Computed values

Task: estimate the HSE06 hybrid DFT result for a pair made of the Sn vacancy and a Nb substitutional on Sn in cassiterite (SnO2) (charge -2, spin 1/2, about C1 symmetry, nucleus: Sn with 6 O at 1.94 to 2.10 Å, 4.73 Å from the atom with the most spin) (remark: the isotropic part lacks core polarization).
Answer: smallest-magnitude principal value of the ¹¹⁹Sn hyperfine tensor 11.0 MHz, intermediate-magnitude principal value of the ¹¹⁹Sn hyperfine tensor 14.3 MHz and largest-magnitude ¹¹⁹Sn A-tensor principal component 14.4 MHz